First-principles data

HSE06 predicts that Ta4B3P in R-3m, #166 (constrained to the Ta4C3P lattice) has a D(E) averaged from about 0.2 eV below to about 0.2 eV above E_F of 0.257 states/eV per atom.